Compound  Space group  Theory  Electronic permittivity  Refractive index  Birefringence  Reflectance below the gap  Electronic polarisability [Å³ per formula unit]  Highest polar longitudinal frequency [cm-1]
NaZn(SO4)F  C2/c, no. 15  DFT-r2SCAN  2.52  1.59  0.032  0.052  7.42  1193